At the HSE06 on r²SCAN geometries level, rhombohedral InGaZnO<sub>4</sub> (R3m) with Pb substituting for 25% of the Ga (3.1×10²¹ dopants per cm³) (Ga and Zn on separate crystal planes, periodically arranged neutral dopants, cell fixed to the undoped r2SCAN one, spin-orbit interaction omitted) (remark: not checked against measurements; unreliable, as the coarse k-mesh may polarize the carriers falsely; its carriers are neither clearly free nor bound) shows an E<sub>v</sub>(minority spin) − E<sub>v</sub>(majority spin) of 0.039 eV.